Calculated properties

[r²SCAN+U] SrLaMnTaO6 (Pc): specific heat at constant volume at 298 K = 0.365 J g⁻¹ K⁻¹
[r²SCAN+rVV10] diantimony trisulfide (Sb2S3) (C2/m): specific heat at constant volume at 298 K = 0.342 J g⁻¹ K⁻¹
[r2SCAN] NaH2PO4·2H2O (P212121): specific heat at constant volume at 298 K = 1.15 J g⁻¹ K⁻¹
[r2SCAN] Al11O15N (P1): specific heat at constant volume at 298 K = 0.772 J g⁻¹ K⁻¹
[r2SCAN] InGeF7 (P21): specific heat at constant volume at 298 K = 0.567 J g⁻¹ K⁻¹
[r²SCAN+rVV10] AgZn2InTe4 (I-42m): specific heat at constant volume at 298 K = 0.224 J g⁻¹ K⁻¹
[r2SCAN] CaTi2O5 (Pmmn): specific heat at constant volume at 298 K = 0.685 J g⁻¹ K⁻¹
[r2SCAN] cobalt phosphosulphide (CoPS) (Pbca): specific heat at constant volume at 298 K = 0.497 J g⁻¹ K⁻¹
[r²SCAN+rVV10] Al(OH)2Br·2H2O (C2/c): specific heat at constant volume at 298 K = 0.918 J g⁻¹ K⁻¹
[r2SCAN] half-Heusler zirconium nickel stannide: specific heat at constant volume at 298 K = 0.261 J g⁻¹ K⁻¹
[r2SCAN] BiB3O6 (Pca21): specific heat at constant volume at 298 K = 0.397 J g⁻¹ K⁻¹
[r2SCAN] delafossite CuScO2 (R-3m): specific heat at constant volume at 298 K = 0.556 J g⁻¹ K⁻¹
[r2SCAN] Ba2TiOF6 (Cc): specific heat at constant volume at 298 K = 0.475 J g⁻¹ K⁻¹
[r2SCAN] HfFeIrAl (F-43m): specific heat at constant volume at 298 K = 0.201 J g⁻¹ K⁻¹
[r2SCAN] SrZrSi3O9 (P-6c2): specific heat at constant volume at 298 K = 0.565 J g⁻¹ K⁻¹
[r2SCAN] Na6Pb3P4S16 (R3m): specific heat at constant volume at 298 K = 0.460 J g⁻¹ K⁻¹